First-principles data

| Compound | Space group | System | Method | Remark | Result |
|---|---|---|---|---|---|
| C | Fd-3m, #227 | O_C defect, charge state -2, Cs symmetry, close to C2v | HSE06 at r2SCAN's lattice | - | mean distance from O to 2 C neighbours (for the defect's O) 1.357 Å |
| the aqueous cleavage of the Si-O bond of SiF3-OSiH3 (a cluster model of SiO2) by F⁻ | - | 4 further explicit waters, etchant at 1 mol/L, associative path | B3LYP-D4/C-PCM | this method missed its lab check | Gibbs energy rise at 25 °C (between the two points that set ωB97M-V's barrier) 26.1 kJ/mol |
| zinc-blende InP | F-43m | Os on In's site, in its lowest form at each charge | DFT-r2SCAN | - | relaxation volume (charge +1, Fermi level at the valence band top) -14.7 Å³; relaxation volume (charge +1, Fermi level at the conduction band bottom) -1.0 Å³; slope of the formation energy with tensile biaxial strain in the (001) plane (charge +1, Fermi level at the valence band top) 57 meV/%; slope of the formation energy with tensile strain under uniaxial stress along [110] (charge +1, Fermi level at the valence band top) 28 meV/% |
| amorphous Ga-Zn oxide (Ga:Zn = 1:1) | - | Ga atom (bonded to 4 O; 3.44 Å from the defect) at interstitial H (charge -1; as H on metal; nearest metals Ga at 1.5 Å, Zn at 2.1 Å, Ga at 2.7 Å, Zn at 2.9 Å and Ga at 3.1 Å) | DFT-r2SCAN | not checked against measurements; a learned potential made the glass; usually not the lowest form at this charge; without the cell's charged background, about 0.2 eV higher per unit of positive charge; with the core hole its sign may differ | initial-state Ga 1s binding-energy shift (relative to its element's mean in the defect-free film) -0.56 eV; initial-state Ga 1s binding-energy shift (relative to the same atom without the defect) -0.23 eV |
| I substituting for one Si atom at a depth of 0.5 Å in Si/Ti-terminated C54-TiSi₂(131) | - | unit cell with a < b < c, I leaves the site during geometry optimization | rev-vdW-DF2 | this method missed its lab check on pure metals; metastable, as the impurity lies lower away from the site | substitution energy (I taken from gaseous HI minus ½ H2, Si returned to solid Si) -0.12 eV; segregation energy (from the like site 4.6 Å deep, negative if this site is favored) -2.13 eV |
| reaction Rh(MeCp)(chd)* → Rh(cyclo[CH2CHCHCHCHCH])(MeCp)* + H* on Rh(111) precovered with 10.2 H per nm² | - | 1.57 nm² cell, chd: 1,3-cyclohexadiene | RPBE//rev-vdW-DF2 | - | energy of the transition state less that on the clean surface, both relative to the gas 0.20 eV |
| bare β-Si3N4(10-10) | - | etch step HCl(g) → Cl (on 1 Si) + H (on 1 N) (HCl splitting its H-Cl bond, starting over Si and N), 1.32 nm² cell | r2SCAN+rVV10 | not checked against measurements; other bonds change too | energy of the same dissociation (from the separated reactants to its lowest product found, which may be bonded otherwise than in the equation) -4.29 eV |
| amorphous phase of In-Ga-Zn-O with 2:3:1 cation stoichiometry | - | Ga atom (bonded to 5 O at 1.86 to 1.95 Å), non-defective cell, melt-quench realization 8 | r2SCAN with semicore states | such values missed their lab check; a learned potential made the glass | quadrupole coupling C_Q of ⁷¹Ga 18.2 MHz |
| interstitial H in loosely packed, low-density amorphous InGaZnO₄ (5.53 g/cm³) | - | mean value from 4 sites, O(hydroxyl) cation environment 2 × In + 1 × Zn | DFT-HSE06 | a learned potential made the glass; not checked against measurements | lowest single-hop barrier (charge +1, the proton moves to another O) 0.86 eV |
| monoclinic HfO2 | P21/c | Te on O's site, charge -1, spin 1/2, on the O site with 3 Hf at a mean 2.08 Å, about C1 symmetry | DD-PBE0 on HSE06 geometries | - | net spin on all the Hf atoms 0.68 electrons; net spin on all the O atoms 0.31 electrons; net spin on all the Te atoms 0.01 electrons |
| rutile TiO₂ | P4₂/mnm, #136 | F_O-F_O pair, charge state +1, total spin 1/2, approximate point group C1 | DD-PBE0 on HSE06 geometries | this charge is never the stable one | net spin on all the F atoms 0.00 electrons; net spin on all the O atoms 0.03 electrons; net spin on all the Ti atoms 0.97 electrons |
| vertically stacked bilayer of ZrSSe over HfSe₂ (ZrSSe ordered S-Zr-Se from below) in AbC BcA stacking | - | stacking sequence read from the bottom up, capital letters denote anions, lattice-matched by strain | HSE06 on r2SCAN+rVV10 geometries | not checked against measurements | theoretical band gap 1.07 eV |